Task: estimate the HSE06+D3 result for SnGeSSe3 [P21/m, #11].
Answer: atomic volume 24.3 Å3/atom

Q: What does EAM (force field) give for Ag4Au2Cu [Immm, #71]?
A: The atomic volume is 16.2 Å3/atom.